First-principles data

Crystal, Symmetry, Method, ΔHf [eV per atom]
SCOC, I4/mmm, r²SCAN+rVV10, -2.45